DFT results

crystal	system	method	remark	result
amorphous Si4O5N2	one CO molecule, at one cell's bottleneck, in a ring of 6 Si, 1 N and 5 O atoms, centred 1.98 Å from the nearest atom of the undisturbed glass, closest contact C to O 2.39 Å	r2SCAN+rVV10	not checked against measurements; a learned potential made the glass; for the intact gas, which may also react with the glass; a lower site may be missing	barrier to diffusion (highest point of the easiest path through the glass, relative to the lowest site) 1.83 eV
amorphous SiN:H network in which H makes up 20% of the atoms (Si44N62H26 cell)	one NO molecule, one cell's bottleneck, 9 Si/9 N ring, center 1.69 Å from nearest undisplaced glass atom, min. contact O–H 1.93 Å	PBE0-D3(BJ) on r2SCAN+rVV10 geometries	not checked against measurements; the glass is a bond-switching model; the search can miss sites where the gas takes an electron or reacts; for the intact gas, which may also react with the glass; a lower site may be missing	barrier to diffusion (highest point of the easiest path through the glass, relative to the lowest site) 1.08 eV
hydrogenated amorphous silicon carbonitride (a-SiCN:H, 21 at.% H, Si46N32C26H28 cell)	one Kr atom	PBE0-D3(BJ) on r2SCAN+rVV10 geometries	not checked against measurements; the glass is a bond-switching model; in some cells counted from a lower form of the glass	barrier to diffusion (highest point of the easiest path through the glass, relative to the lowest site, median over 5 cells) 2.96 eV
a-BN (sp²)	one Ne atom	rev-vdW-DF2 on r2SCAN+rVV10 geometries	not checked against measurements; the glass is a bond-switching model; in some cells counted from a lower form of the glass	barrier to diffusion (highest point of the easiest path through the glass, relative to the lowest site, median over 5 cells) 1.66 eV